Computed values

Crystal	Space group	System	Method	Remark	Result
Pb2MoO4	P21/c	-	r²SCAN+U	without scattering by spins	κph,a (300 K, r2SCAN+U BTE) 7.45 W/(m·K); κ_lat,b (300 K, BTE, r²SCAN+U) 1.43 W/(m·K); κph ∥ c (300 K, BTE, r2SCAN with Hubbard U) 1.81 W/(m·K); phonon thermal conductivity κph in the direction where it is highest, from the Boltzmann equation with r2SCAN+U at 300 K 7.46 W/(m·K); orientation-averaged κph at 300 K with all elements monoisotopic (Boltzmann transport, r2SCAN with a Hubbard U correction) 3.58 W/(m·K)
CuGe2SbTe4	R3m	-	DFT (r2SCAN)	-	magnetic moment 0.00 Bohr magnetons per atom
ordered GeSe0.5S0.5	Pmc21	temperature: 900, bands: hse06, carriers: electrons, doping: 19	strained cells' stresses (r²SCAN)	-	longitudinal modulus M passed to AMSET 46 GPa
ZnSi2PN5	P21	-	DFT (r2SCAN)	-	cell volume per atom 10.6 Å^3/atom
NiTa2O6	P42/mnm	-	r²SCAN+U	-	density ρ 8.41 g/cc; signed distance to the hull of all other phases (positive above) -35 meV/atom
ReGa2Ge	P42/mnm	-	DFT (r2SCAN)	-	cell volume per atom 18.3 Å^3/atom
Rh4Be3Al	Im-3m	spin-orbit: if heavy	DFT (r2SCAN)	-	phonon-limited resistivity at 300 K along the most conductive direction (r2SCAN, with any spin-orbit correction) 4.14 μΩ-cm; maximum-to-minimum directional resistivity ratio from r2SCAN with any spin-orbit coupling correction 1.00; electrical resistivity due to phonon scattering at 77 K in the Ziman approximation, using r2SCAN with any correction for spin-orbit interaction 0.46 μΩ-cm; temperature coefficient of the phonon-limited resistivity at 300 K (r2SCAN, with any spin-orbit correction) 0.403 % per K; Drude relaxation time at 300 K (r2SCAN, with any spin-orbit correction) 20.9 fs; plasma frequency (r2SCAN, with any SOC correction) 7.51 eV
HfTa2O6	P42/mnm	(210) surface	DFT (r2SCAN)	may be polar	surface energy per unit area 1.27 J m-2
BeSiO3	Aem2	temperature: 300	DFT (r2SCAN)	-	phonon thermal conductivity κph in the direction where it is highest, from the Boltzmann equation with r2SCAN at 300 K 43.58 W/(m·K); lattice contribution to the thermal conductivity at 300 K (directional average, single isotope per element, r2SCAN + BTE) 35.44 W/(m·K); fractional four-phonon contribution to the inverse lifetime of heat-carrying phonons at 300 K from Boltzmann transport theory at the r2SCAN level 8.3 %; phonon mean free path at 50% cumulative lattice thermal conductivity at 300 K (BTE, r2SCAN) 121.7 nm; lattice thermal conductivity κa at 300 K from r2SCAN BTE calculations 27.03 W/(m·K); lattice thermal conductivity along the b axis at 300 K (BTE, r2SCAN) 35.27 W/(m·K)
Pb3BiNiNb3O13	P1	-	DFT (r2SCAN)	-	compression modulus 95 GPa
Sc3HfN4	P63/mmc	-	DFT (r2SCAN)	-	cell volume per atom 11.4 Å^3/atom
TlBaSn2O6	Fm-3m	-	r²SCAN+rVV10, from the Fermi surface	-	mean plasma frequency 2.47 eV
Sc3SbTe2	Immm	-	r²SCAN+rVV10	-	formation enthalpy -1.27 eV atom⁻¹
Li4Tl(CN2)2(NH2)	Cmm2	-	r²SCAN+rVV10	-	cell volume per atom 11.9 Å^3/atom
CaB2O4-I	-	-	G₀W₀@r²SCAN	-	computed direct bandgap Eg,dir (G0W0 with SOC) 8.66 eV; computed G₀W₀+SOC gap difference Eg(direct) − Eg(fundamental) 0.18 eV
AlPTe4	P-42c	-	r²SCAN+rVV10	-	formation enthalpy -0.13 eV atom⁻¹